First-principles data

Task: estimate the HSE06 result for the (100) surface of InGa4Sb5 [Imm2] (4.4 Å film).
Answer: ionisation energy 5.21 eV

Task: estimate the N12-SX result for tetragonal Mg2SnSiP4(100) [I-4] (5.8-Å-thick slab).
Answer: ionisation energy 5.13 eV

Q: What does rVV10 give for a freestanding sheet of orthorhombic InGaS2Se [Cmc2_1] (3 layers thick)?
A: The ionisation energy is 6.37 eV.

Task: estimate the r2SCAN+D3(BJ) result for rhombohedral In3GaAsSb3(11-20) [R3m] (11.2-Å-thick slab).
Answer: ionisation energy 4.80 eV

Q: What does GGA-PBEsol give for tetragonal Cd2SnSiP4(100) [I-4] (5.8-Å-thick slab)?
A: The ionisation energy is 4.88 eV.

Task: estimate the GGA-PBEsol result for a sheet of ZnMoO4.
Answer: ionisation energy 7.62 eV

Task: estimate the HSE06 result for tetragonal B4CO4(110) [I-4] (16.1-Å-thick slab).
Answer: ionisation energy 7.94 eV

Task: estimate the HISS result for the (11-20) surface of MgCd4Te5 [R3m] (4.6 Å film).
Answer: ionisation energy 6.23 eV

Q: What does GGA-PBEsol give for the (100) surface of Na2ZnSiSe4 [I-4] (13.3 Å film)?
A: The ionisation energy is 5.75 eV.

Q: What does SOGGA give for orthorhombic ScBiO3(100) [Pnma] (11.7-Å-thick slab)?
A: The ionisation energy is 5.49 eV.

Task: estimate the r²SCAN result for rhombohedral RuTlF6(11-20) [R-3m] (3.9-Å-thick slab).
Answer: ionisation energy 8.19 eV

Task: estimate the GGA-PBEsol result for monoclinic Cs4RuO4(010) [C2/m] (6.6-Å-thick slab).
Answer: ionisation energy 1.12 eV